First-principles data

Ca3Mn2Ir2O12 (calcium manganese iridium oxide) in P1
functional: DFT-r2SCAN
calculated density: 6.34 g/cc
energy relative to the most stable decomposition products: 103 meV per atom
cohesive energy: 5.18 eV per atom
D(E_F): 0.22 per eV per atom

As2TeSe2 in P21/c, elements: metals
functional: DFT-r2SCAN
lowest antisite pair formation energy: 1.08 eV

Rb2CuTaS4 in Fddd
functional: r²SCAN+rVV10
depth of the in-gap state of the self-trapped hole: 0.46 eV
self-trapped hole (STH) binding energy: 0.13 eV

SrHf15Ti16Al16 in P-3m1
functional: DFT-r2SCAN
bulk modulus K: 106 GPa

Cs2AgNbS4 (cesium silver niobium sulfide) in Fddd
functional: DD-r²SCANH with spin-orbit coupling
calculated energy gap: 4.19 eV

Th3Si2 (thorium silicide) in P4/mbm
functional: DFT-r2SCAN
shear modulus μ: 52 GPa
Young's modulus (Y): 132 GPa

BTO in Amm2, interstitial lithium atom
functional: the study of a defect (r²SCAN, against HSE06's band edges, with one trapped carrier's self-interaction removed)
defect formation energy for a midgap Fermi level, minimized over the allowed atomic chemical potentials: -0.15 eV
midgap interstitial formation energy E_form relative to the elemental phase: -0.56 eV

ZnAlAsSe in R3m, Pd on Al's site
functional: r²SCAN, against HSE06's band edges
donor ionisation energy (E_C − E_D): 1.81 eV
energy of the defect's acceptor level (E_VBM = 0): 1.20 eV
deepest defect level measured from the nearest band edge: 1.20 eV